Simulation summary

Q: What does DFT (r2SCAN) give for MgZr4C3N2 (P3m1)?
A: The calculated bandgap is 0.00 eV.

Task: estimate the hybrid DFT (HSE06) result for CsCu(OH)2 (P21/c).
Answer: calculated bandgap 4.41 eV